DFT results

Bi2Ca4O (I4/mmm, no. 139), substitutional silicon on the bismuth site (SiBi); the study of a defect (r2SCAN+rVV10, against HSE06's band edges); ΔEf of the defect at midgap under optimal growth conditions for its formation 0.26 eV; formation energy of the defect on its preferred site (Fermi level at midgap, most favourable chemical potentials) 0.26 eV
famatinite Cu3SbS4 (I-42m); r2SCAN+rVV10; shear modulus 29 GPa; E-modulus 79 GPa
In2PbS4 (Pnma, no. 62); DFT (r2SCAN); calculated density 5.93 g/cc; formation energy with respect to competing phases -4 meV atom⁻¹; cohesive energy (E_coh) 3.52 eV per atom [expt.: In2PbS4 (monoclinic): density = 5.23 g/cm³ (calculated from X-ray cell)]
Cu2NiCa3 (Pnma, no. 62); DFT (r2SCAN); computed energy band gap 0.00 eV